Simulation summary

compound & symmetry & method & remark & net magnetic moment μ [Bohr magnetons per atom] \\
\hline
TlCu$_{3}$Ti$_{2}$S$_{5}$ & P2$_{1}$/m & DFT (PBEsol) & the magnetic order is undecided & 0.17 \\
Pd$_{8}$Si & C2/m & DFT (r2SCAN) & - & 0.00 \\
Na$_{2}$CrTcO$_{6}$ & P2$_{1}$/c & r2SCAN+U & - & 0.00 \\
ZrVSbO7 & Cmce & r2SCAN+rVV10 & - & 0.00 \\
aluminium orthophosphate (AlPO$_{4}$) & I$\bar{4}$ & DFT (r2SCAN) & - & 0.00 \\
In$_{2}$MoO$_{3}$ & P$\bar{1}$ & DFT (r2SCAN) & the magnetic order is undecided & 0.02 \\
NiPd$_{3}$Au$_{7}$ & Cm & DFT (PBEsol) & the magnetic order is undecided & 0.03 \\
Cu$_{3}$Cr$_{2}$F$_{17}$ & C2/m & r2SCAN+U+rVV10 & - & 0.00 \\
tribarium diantimonide (Ba$_{3}$Sb$_{2}$) & I$\bar{4}$2d & r2SCAN+rVV10 & - & 0.00 \\
HfAlC & P6$_{3}$/mmc & DFT (r2SCAN) & - & 0.00 \\
Ge4TeSe3 & R3m & r2SCAN+rVV10 & - & 0.00 \\
Ca$_{3}$ZrO$_{5}$ & Pm & DFT (r2SCAN) & - & 0.00 \\
CaAlO$_{2}$ & P2$_{1}$/c & DFT (r2SCAN) & - & 0.00 \\
InRhTiO5 & Pna21 & r2SCAN+U & - & 0.00 \\
CsNiO$_{2}$ & Cmce & r2SCAN+U & - & 0.00 \\
NiMnTe3 & P-3 & r2SCAN+rVV10 & - & 0.00 \\
Sc$_{3}$InO$_{6}$ & Ia$\bar{3}$ & DFT (r2SCAN) & - & 0.00 \\
Cr$_{4}$Ga$_{17}$Ge$_{4}$ & I4/m & DFT (r2SCAN) & - & 0.00 \\
CuScF$_{6}$ & Cm & r2SCAN+U & - & 0.00 \\
Cu$_{8}$Fe$_{2}$O$_{7}$ & C2 & r2SCAN+U & - & 0.00 \\
Nd$_{2}$Tb$_{4}$O$_{8}$(O$_{2}$) & P2/m & r2SCAN+rVV10 & 4f moments left out & 0.00 \\
TiSnO$_{2}$ & P2/m & r2SCAN+U+rVV10 & - & 0.00 \\
Sc$_{6}$Ge & Pbcm & DFT (r2SCAN) & - & 0.00 \\
PdRu$_{2}$O$_{4}$ & Pmn2$_{1}$ & DFT (r2SCAN) & - & 0.03 \\